r²SCAN predicts that 193Ir Mössbauer spectroscopy of tetragonal Ir$_2$NpB$_2$C (space group I4/mmm) has an Ir quadrupole splitting of 6.44 mm/s, an electric field gradient V$_{zz}$ at Ir of 41.8 ×10²¹ V/m² and an electric field gradient asymmetry η at the iridium nucleus of 0.01.
r²SCAN gives ScHfIr4Si2 (space group Amm2) an unsigned quadrupole coupling constant (QCC) of Hf of 486 MHz and a highest zero-field quadrupole resonance frequency of the Hf nuclei of 104 MHz.
HSE06 with spin–orbit coupling predicts that rhombohedral copper indium disulfide (CuInS$_2$) (space group R3m) has an intrinsic σ/τ along the a axis at 300 K of 0.96 ×10¹⁸ per Ω m s, an intrinsic σ/τ along the a axis at 600 K of 2.7 ×10¹⁸ per Ω m s, an intrinsic σ/τ along the a axis at 900 K of 5.0 ×10¹⁸ per Ω m s, an intrinsic electrical conductivity in the c direction divided by the relaxation time at 300 K of 0.46 ×10¹⁸ per Ω m s, an intrinsic electrical conductivity in the c direction divided by the relaxation time at 600 K of 1.6 ×10¹⁸ per Ω m s and an intrinsic electrical conductivity in the c direction divided by the relaxation time at 900 K of 3.1 ×10¹⁸ per Ω m s.
r²SCAN gives monoclinic ZnCu$_2$SiSe$_2$S$_2$ (space group C2) a √⟨u²⟩ per Cartesian component for Cu at 298 K of 0.122 angstrom, a √⟨u²⟩ per Cartesian component for Zn at 298 K of 0.108 angstrom, a √⟨u²⟩ per Cartesian component for Si at 298 K of 0.083 angstrom, a √⟨u²⟩ per Cartesian component for Se at 298 K of 0.090 angstrom and a √⟨u²⟩ per Cartesian component for S at 298 K of 0.090 angstrom.
r²SCAN gives B-vanadia an e⁻ polaron eff. mass of 2.6 m_0 and an effective mass of the hole polaron of 3.7 m_0.
r2SCAN with spin–orbit coupling predicts that Cu2InCrO4 (space group P-3m1) has an anisotropy constant K of -0.024 MJ/m³ and a MCA energy of -0.015 meV per magnetic atom.
r2SCAN+U predicts that trigonal Ni$_2$HgRb$_3$F$_9$ (space group P$\bar{3}$m1) has an unsigned quadrupole coupling constant (QCC) of Ni of 0.047 MHz and a highest zero-field quadrupole resonance frequency of the Ni nuclei of 0.024 MHz.
r2SCAN with spin–orbit coupling predicts that tetragonal Al$_4$Ru$_3$Mn (space group I4/mmm) has a Mn orbital moment for magnetization along the a axis of 0.031 μ_B and a m$_{orb}$(Mn) for M ∥ [0 1 0] of 0.029 μ_B.